DFT results

According to r2SCAN, common salt (NaCl) (#160) (under biaxial strain of +3% in the (112̄0) plane) has an elastic strain energy of 2.388 meV atom⁻¹ and a mean in-plane stress (negative in compression) of 0.564 GPa.
At the PBEsol level, Ag₂ReF₆ (#164) shows a ΔH_f of -1.45 eV atom⁻¹.